DFT results

In₂SbBi (space group I-42d, #122), (110) face, 4.7 Å thick; PBEsol; valence band maximum below the vacuum level: 4.6 eV
Ta₃Nb₄Rh (space group P4/mmm, #123), (110) face, 11.5 Å thick; r²SCAN; specific surface energy: 2.4 J/m²
Y₄SiSeS₂ (space group P2/m, #10), sulfur-site nitrogen (N_S) (site 1 of 2), 25% N substitution; r²SCAN; density of states N(E) averaged over approximately EF ± 0.4 eV: 0.294 states/eV per atom
ordered Hf₀.₇₅Zr₀.₂₅S₂, sulfur-site selenium (Se_S) (next to 2 Hf and 1 Zr) in a sheet, 1 in every 24 substituted; PBEsol; valence band maximum below the vacuum level: 6.3 eV
InGeTe₃ (space group R-3, #148); MACE-MPA-0+D3(BJ) (machine-learned potential); frequency of the lowest Γ-point optical mode (negative values denote imaginary frequencies): 34.30 cm^-1
Ga₅NPAs₃ (space group Cm, #8), neutral hydrogen interstitial (Hᵢ), cell size N_atoms = 30; LDA; computed HOMO-LUMO energy gap ΔEHL: 0.000 eV
Pb4S3Se (space group P21/m), (010) surface, 8.4 Å film; PBEsol; valence band maximum below the vacuum level: 4.6 eV
Zr₂Ta₃C₅ (space group I4/mmm, #139), neutral vacant carbon site (Va_C) (next to 6 Ta), cell size N_atoms = 50; BEEF-vdW; density of states N(E) averaged over approximately EF ± 0.4 eV: 0.280 states/eV per atom
MgMn₅Se₆ (space group P-62m, #189); BLYP; magnetic moment: 2.1 μ_B/atom
MnF2 (space group Pbcn), neutral F vacancy, 24-atom cell; LDA; total magnetic moment per cell: 0.969 μ_B; largest on-site spin moment: 5.175 μ_B
MgZn₅Se₄Te₂ (space group P31m, #157), selenium-site arsenic (As_Se) (site 1 of 2), 1 in every 12 substituted; r²SCAN; energy of substitution: 2.3 eV
MgPrGa (space group P-62m, #189); HSE12; density of states N(E) averaged over approximately EF ± 0.2 eV: 0.099 states/eV per atom; spin polarization near the Fermi level: 20.34 %; largest on-site spin moment: 2.016 μ_B